At the DLPNO-CCSD(T)/CBS//B3LYP-D4 plus ωB97M-V/SMD solvation with no outer waters and a literature proton hydration energy level, the dissociation of C$_2$H$_4$O$_2$ into H⁺ and C$_2$H$_3$O$_2$⁻ in aqueous solution (ligand, in any protonation state: acetate) (remark: the same calculation in ωB97M-V/SMD missed its lab check; the method's mean absolute error on like measurements is 3.2 log units) shows an ionisation constant pKa at 25 °C of 9.0.
At the r2SCAN meta-GGA level, an H atom (of a hydroxyl; nearest O at 0.974 and 1.88 Å; its O has In at 2.06 Å (which has 5 O), In at 2.12 Å (6 O)) at interstitial H (charge -1; as a hydroxyl; nearest metals Zn at 2.2 Å, In at 2.4 Å, In at 2.6 Å, Ga at 2.7 Å and Zn at 3.2 Å) in amorphous InGaZnO_x (In/Ga/Zn molar ratio 4/1/1) (remark: such values missed their lab check, which had only other elements; a learned potential made the glass; the structure isn't a minimum in HSE06; metals trap two of the electrons, and in HSE06 such forms are almost never as stable as charge +1; includes a lasting rearrangement of the glass) shows an electric quadrupole coupling constant C_Q of the ²H nucleus of 0.261 MHz and an EFG asymmetry parameter η of 0.09.
According to r²SCAN+rVV10, an isolated Co adatom on F-terminated TiN(111) (a full F monolayer in place of the next N layer) (unreacted with the surface) (remark: this method missed its lab check; rests on an intact structure that is metastable against reacting with the surface; an idealized termination) has an adsorption energy relative to the isolated gas-phase atom (positive = exothermic) of 0.95 eV.
According to HSE06 (partly with r²SCAN force constants) + T-matrix and Boltzmann transport, Ge on Zn's site in ZnInGaO4 (space group R3m) (ordered model, charge +2, no free-carrier scattering, 1e20 defects/cm³, 300 K, relaxation-time approximation) (remark: the same calculation in r2SCAN missed its lab check on dopants that give free carriers; the defect's scattering is probably a little low; the real, disordered material conducts heat much less well) has a frequency up to which the spectral thermal conductivity integrates to 50% of κ$_{lat}$ of 1.5 THz and a phonon mean free path at 50% cumulative thermal conductivity of 210 nm.